{"compound": "monoclinic hafnia", "system": "defect pair of Mg on the Hf site and W on the Hf site, charge -1, spin 1/2, about C1 symmetry, nucleus: Hf with 7 O at 2.04 to 2.23 Å, 3.42 Å from the atom with the most spin", "method": "DD-PBE0 on HSE06 geometries", "net spin on the atom (in its Voronoi cell) [electrons]": 0.004}
{"compound": "4H-silicon carbide", "system": "defect pair of Al on the Si site and Al on the Si site, 4H polytype, charge 0, spin 1, on the quasi-cubic site of Si and the quasi-cubic site of Si, about Cs symmetry, nucleus: Si with 4 C at 1.83 to 1.90 Å, 1.83 Å from the atom with the most spin", "method": "r2SCAN on HSE06 geometries", "remark": "the ground state is unsure; probably depends on the cell's size", "net spin on the atom (in its Voronoi cell) [electrons]": 0.000}